Calculated properties

Ho2CdTe4 (space group Fd-3m), temperature: 300 by HSE => phonon thermal conductivity in the direction of highest conductivity at 300 K from HSE06 Boltzmann transport calculations 2.08 W/(m K), isotropic average of κl at 300 K in the absence of isotopic disorder (HSE06 Boltzmann transport calculation) 2.09 W/(m K), 4ph share of the total scattering rate of heat-carrying phonons at 300 K (HSE06 phonon BTE) 14.4 %, phonon mean free path at which the normalized cumulative κL reaches 0.5 (BTE with HSE06, T = 300 K) 105.1 nm, 300 K lattice thermal conductivity (LTC) along a from the Peierls–Boltzmann equation using HSE06 2.08 W/(m K), lattice thermal conductivity κb at 300 K from HSE06 BTE calculations 2.08 W/(m K)